Calculated properties

| Formula | Case | Functional | Remark | Core-level Hf 4f7/2 binding-energy shift (relative to Hf bonded to 4 Cl in gaseous HfCl4) [eV] |
|---|---|---|---|---|
| hydroxylated m-HfO2(-111) slab with 2.3 singly coordinated and 2.3 bridge-bonded OH groups per nm² of surface | Hf atom (in ClHHfO; bonded to O and Cl, and to 2 O of the surface) of the adsorbed product of the step (O)2HfCl2* + H2O → (O)2HfCl(OH)* + HCl (earlier: HfCl4 binds at O-H and loses Cl as HCl, then the grafted group loses Cl as HCl to another O-H), coverage 0.76 per nm² | HSE06 ΔSCF on r2SCAN+rVV10 geometries | not checked against measurements; the product may have lower forms; less sure for a transition metal in a compound | -2.49 |